We ran DFT (PBEsol) on Ba4Si5Ge3 in R3 and found that its BaSi$_{2}$–BaGe$_{2}$ mixing energy (P4332 endmembers as reference) is 10.09 meV/atom.

When Pt$_{3}$FeV$_{2}$ in Cmmm is calculated with r2SCAN+rVV10 (remark: not the ground state; doubtful: it includes the strain energy of another functional's geometry), the enthalpy of formation is -0.5 eV per atom.

When Zr$_{4}$CN(110) surface in I4$_{1}$md (5.4 Å slab) is calculated with DFT (PBEsol), the electronic density of states near the Fermi level (within about 0.2 eV) is 0.889 states/eV per atom.

We ran r2SCAN+D4 on PH$_{4}$I in P4/nmm and found that its calculated electronic band gap is 4.3 eV.

We ran PET-MAD-S 1.6 (machine-learned potential) on AgPt$_{2}$B(11$\bar{2}$0) surface in R3m (7.6 Å slab) and found that its surface energy σ is 1.4 J m-2.

We ran r2SCAN meta-GGA on the neutral P vacancy (V$_\text{P}$) (next to 2 Al and 2 Ga) in Al$_{2}$Ga$_{4}$N$_{3}$P$_{3}$ in P2 (cell size N$_{atoms}$ = 24) and found that its calculated E$_{LUMO}$ − E$_{HOMO}$ is 0.000 eV.

When AlZr$_{5}$HfSb$_{2}$ in Amm2 is calculated with PET-OMAD-S (machine-learned potential), the mean atomic volume is 21 Å³/atom.

When Cu$_{4}$Ti$_{3}$Si$_{2}$(10$\bar{1}$0) surface in P$\bar{6}$2m (20.9 Å slab) is calculated with vdW-DF3-opt2, the work function Φ is 3.9 eV.

We ran HSE06 hybrid DFT on Pd$_{4}$Pt(110) surface in I4/m (4.3 Å slab) and found that its calculated electronic band gap is 0.0 eV.

When the (010) surface of BaCuCrTe3 in P21/m (10.5 Å film) is calculated with r2SCAN meta-GGA, the maximum site-projected spin moment is 3.416 Bohr magnetons.

We ran BEEF-vdW on CaLaAl2Si2 in C2/m and found that its electronic density of states near the Fermi level (within about 0.4 eV) is 0.469 states/eV per atom.

When Bi$_{2}$LaBa$_{7}$Se$_{4}$ in P1 (middle dopant pair) is calculated with r2SCAN meta-GGA, the electronic density of states near the Fermi level (within about 0.4 eV) is 0.691 states/eV per atom and the pair interaction energy (negative = attractive) is -0.109 eV.

When AgPdF$_{4}$ in P2$_{1}$/c is calculated with HSE06 hybrid DFT (remark: doubtful: it includes the strain energy of another functional's geometry), the enthalpy of formation is -1.3 eV per atom.

When a neutral Sn-on-Cr antisite defect (Sn$_\text{Cr}$) in SnCrO$_{2}$ in P6$_{3}$/mmc (32-atom supercell, elemental reference states) is calculated with DFT-LDA (remark: doubtful: it includes the strain energy of another functional's geometry), the defect formation enthalpy ΔH$_{f}$ is 1.6 eV.

We ran HLE16 on a Sb-for-S substitution (Sb$_\text{S}$) (site 5 of 5) in Zn$_{2}$Cd$_{4}$S$_{5}$Te in P1 (1 of 10 replaced) (remark: doubtful) and found that its total magnetic moment per cell is 1 Bohr magnetons and its maximum site-projected spin moment is 0.288 Bohr magnetons.

When IrK$_{2}$O$_{4}$(001) surface in C2/m (5.8 Å slab) is calculated with r2SCAN meta-GGA, the maximum site-projected spin moment is 0.399 Bohr magnetons.